DFT results

[HSE06 + spin-orbit coupling] Ge/Si0.21875Ge0.6875Sn0.09375 heterojunction on Ge(001): conduction band discontinuity ΔEc (positive if higher in the second layer) = 0.042 eV, valence band discontinuity ΔEv (positive if higher in the first layer) = -0.004 eV, theoretical bandgap of the first layer = 0.716 eV, theoretical bandgap of the second layer = 0.753 eV
[a dielectric-dependent hybrid + spin-orbit coupling] β-AlGaO3/β-AlInxGa1−xO3 (x = 0.5) heterojunction on β-Ga2O3(010): conduction band discontinuity ΔEc (positive if higher in the second layer) = -1.038 eV, theoretical bandgap of the first layer = 6.116 eV, theoretical bandgap of the second layer = 5.138 eV
[a dielectric-dependent hybrid + spin-orbit coupling] LaxY1−xLuO3 (x = 0.5)/SrHfO3 heterojunction on BaSnO3(001) (remark: this method failed a lab check: barrier for electrons): conduction band discontinuity ΔEc (positive if higher in the second layer) = -0.912 eV
[a dielectric-dependent hybrid + spin-orbit coupling] KTa0.5Sb0.5O3/PbTiO3 on KTa0.5Sb0.5O3(001) (remark: this method failed a lab check: barrier for electrons): conduction band discontinuity ΔEc (positive if higher in the second layer) = -1.079 eV
[HSE06 + spin-orbit coupling] In0.25Ga0.75As0.8125P0.1875/In0.1875Ga0.8125As on GaAs(110): conduction band discontinuity ΔEc (positive if higher in the second layer) = -0.050 eV, valence band discontinuity ΔEv (positive if higher in the first layer) = -0.080 eV, theoretical bandgap of the first layer = 1.187 eV, theoretical bandgap of the second layer = 1.057 eV
[HSE06 + spin-orbit coupling] In0.75Ga0.25As/InAs0.25P0.75 on GaSb(001): conduction band discontinuity ΔEc (positive if higher in the second layer) = 0.351 eV, valence band discontinuity ΔEv (positive if higher in the first layer) = 0.225 eV, theoretical bandgap of the first layer = 0.194 eV, theoretical bandgap of the second layer = 0.769 eV
[HSE06 + spin-orbit coupling] ZnSe0.875Te0.125/GaAs on GaAs(110) (remark: this method failed a lab check: barrier for electrons): conduction band discontinuity ΔEc (positive if higher in the second layer) = -0.111 eV
[HSE06 + spin-orbit coupling] AlxGa1−xSb (x = 0.625)/InAs heterojunction on InAs(001): conduction band discontinuity ΔEc (positive if higher in the second layer) = -1.374 eV, valence band discontinuity ΔEv (positive if higher in the first layer) = 0.392 eV, theoretical bandgap of the first layer = 1.282 eV, theoretical bandgap of the second layer = 0.300 eV
[a dielectric-dependent hybrid + spin-orbit coupling] β-(AlxGa1−x)2O3 (x = 0.25)/β-AlInxGa1−xO3 (x = 0.25) heterojunction on β-Al0.5Ga1.5O3(001): conduction band discontinuity ΔEc (positive if higher in the second layer) = 0.109 eV, theoretical bandgap of the first layer = 5.547 eV, theoretical bandgap of the second layer = 5.789 eV
[HSE06 + spin-orbit coupling] AlAs1−xSbx (x = 0.5)/AlAs1−xSbx (x = 0.375) heterojunction on InP(001): conduction band discontinuity ΔEc (positive if higher in the second layer) = -0.098 eV, valence band discontinuity ΔEv (positive if higher in the first layer) = 0.054 eV, theoretical bandgap of the first layer = 1.566 eV, theoretical bandgap of the second layer = 1.523 eV
[HSE06 + spin-orbit coupling] In0.6875Ga0.3125As0.4375Sb0.5625/In0.1875Al0.3125Ga0.5Sb heterojunction on AlAs0.125Sb0.875(001): conduction band discontinuity ΔEc (positive if higher in the second layer) = 0.861 eV, valence band discontinuity ΔEv (positive if higher in the first layer) = -0.081 eV, theoretical bandgap of the first layer = 0.133 eV, theoretical bandgap of the second layer = 0.914 eV
[HSE06 + spin-orbit coupling] ZnS0.625Se0.125Te0.25/ZnSe heterojunction on GaAs(001): conduction band discontinuity ΔEc (positive if higher in the second layer) = -0.114 eV, valence band discontinuity ΔEv (positive if higher in the first layer) = 0.240 eV, theoretical bandgap of the first layer = 2.192 eV, theoretical bandgap of the second layer = 2.318 eV
[HSE06 + spin-orbit coupling] Ge/Al0.6875Ga0.3125As0.5P0.5 heterojunction on Ge(110) (remark: this method failed a lab check: barrier for electrons): conduction band discontinuity ΔEc (positive if higher in the second layer) = 0.058 eV
[HSE06 + spin-orbit coupling] In0.6875Al0.3125P0.8125Sb0.1875/Al0.625Ga0.375As0.5Sb0.5 heterojunction on InP(110): conduction band discontinuity ΔEc (positive if higher in the second layer) = 0.403 eV, valence band discontinuity ΔEv (positive if higher in the first layer) = -0.351 eV, theoretical bandgap of the first layer = 1.472 eV, theoretical bandgap of the second layer = 1.524 eV
[HSE06 + spin-orbit coupling] Si0.46875Ge0.53125/Si0.59375Ge0.40625 on Ge(001): conduction band discontinuity ΔEc (positive if higher in the second layer) = -0.123 eV, valence band discontinuity ΔEv (positive if higher in the first layer) = 0.056 eV, theoretical bandgap of the first layer = 0.681 eV, theoretical bandgap of the second layer = 0.614 eV
[a dielectric-dependent hybrid + spin-orbit coupling] BiScO3/SrZrxSn1−xO3 (x = 0.25) heterojunction on SrZr0.25Sn0.75O3(001) (remark: this method failed a lab check: barrier for electrons): conduction band discontinuity ΔEc (positive if higher in the second layer) = 0.609 eV
[HSE06 + spin-orbit coupling] Hg0.5625Zn0.4375S0.3125Te0.6875/HgxCd1−xSe (x = 0.0625) heterojunction on CdSe(001): conduction band discontinuity ΔEc (positive if higher in the second layer) = -0.027 eV, valence band discontinuity ΔEv (positive if higher in the first layer) = 0.742 eV, theoretical bandgap of the first layer = 0.547 eV, theoretical bandgap of the second layer = 1.262 eV
[HSE06 + spin-orbit coupling] InxAl1−xP (x = 0.5625)/AlAs1−xPx (x = 0.25) heterojunction on GaAs(001): conduction band discontinuity ΔEc (positive if higher in the second layer) = -0.202 eV, valence band discontinuity ΔEv (positive if higher in the first layer) = -0.060 eV, theoretical bandgap of the first layer = 2.203 eV, theoretical bandgap of the second layer = 1.941 eV
[HSE06 + spin-orbit coupling] Al0.5Ga0.5P0.8125Sb0.1875/GaAs heterojunction on GaAs(110): conduction band discontinuity ΔEc (positive if higher in the second layer) = -0.103 eV, valence band discontinuity ΔEv (positive if higher in the first layer) = -0.289 eV, theoretical bandgap of the first layer = 1.697 eV, theoretical bandgap of the second layer = 1.304 eV
[HSE06 + spin-orbit coupling] Si0.75Ge0.25/Si0.96875Sn0.03125 on Si(110): conduction band discontinuity ΔEc (positive if higher in the second layer) = -0.089 eV, valence band discontinuity ΔEv (positive if higher in the first layer) = 0.130 eV, theoretical bandgap of the first layer = 0.907 eV, theoretical bandgap of the second layer = 0.948 eV
[HSE06 + spin-orbit coupling] Hg0.375Mg0.625S0.875Se0.125/Hg0.125Cd0.875S0.4375Se0.5625 heterojunction on InP(001): conduction band discontinuity ΔEc (positive if higher in the second layer) = -0.418 eV, valence band discontinuity ΔEv (positive if higher in the first layer) = -0.418 eV, theoretical bandgap of the first layer = 2.186 eV, theoretical bandgap of the second layer = 1.350 eV
[HSE06 + spin-orbit coupling] Si1−xGex (x = 0.25)/Si1−xGex (x = 0.5625) heterojunction on Si0.25Ge0.75(110): conduction band discontinuity ΔEc (positive if higher in the second layer) = 0.209 eV, valence band discontinuity ΔEv (positive if higher in the first layer) = -0.168 eV, theoretical bandgap of the first layer = 0.917 eV, theoretical bandgap of the second layer = 0.958 eV
[a dielectric-dependent hybrid + spin-orbit coupling] KNbO3/LaScO3 heterojunction on NdScO3(001) (remark: this method failed a lab check: barrier for electrons): conduction band discontinuity ΔEc (positive if higher in the second layer) = 3.156 eV
[HSE06 + spin-orbit coupling] In0.0625Ga0.9375N/Al0.25Ga0.75N on GaN(0001): conduction band discontinuity ΔEc (positive if higher in the second layer) = 0.461 eV, theoretical bandgap of the first layer = 2.962 eV, theoretical bandgap of the second layer = 3.683 eV